ZnGaAlO₄ [No. 74] / HSE06 hybrid DFT / calculated band gap 5.09 eV
KBa₂Al₂F₁₁ [No. 139] / HSE06 hybrid DFT / calculated band gap 9.56 eV
Bi₄ZrSi₅O₁₈ [No. 6] / HSE06 hybrid DFT / calculated band gap 5.17 eV
CuIn₂AsSe₂ [No. 119] / HSE06 hybrid DFT / calculated band gap 0.51 eV
CaMg₇Cd₁₆Se₁₆S₈ [No. 6] / HSEsol / calculated band gap 2.38 eV
InSbSe [No. 6] / DD-r²SCANH with spin-orbit coupling / calculated band gap 1.55 eV
Sr₂Ge [No. 225] / HSE06 hybrid DFT / calculated band gap 0.76 eV
Ba₃(AsO₄)₂ [No. 166] / an optimally tuned hybrid with spin-orbit coupling / calculated band gap 7.52 eV
Ca₂Ge₃O₈ [No. 12] / HSE06 hybrid DFT / calculated band gap 5.02 eV
Ag16Cu8IrP7Se32 [P1] / HSE06 hybrid DFT / calculated band gap 1.15 eV
TmHI₂ [No. 194] / HSE06 hybrid DFT (remark: 4f levels left out) / calculated band gap 3.65 eV
LiSrN [No. 62] / HSE06 hybrid DFT / calculated band gap 1.63 eV